Computed values

reaction CCHCH(O)CHCHC* + O* → CCHCHC(O)CHC* + OH* on the Ru(10-15) surface / optB88-vdW//rev-vdW-DF2 (remark: not checked against measurements) / reaction energy (each species adsorbed separately) -0.31 eV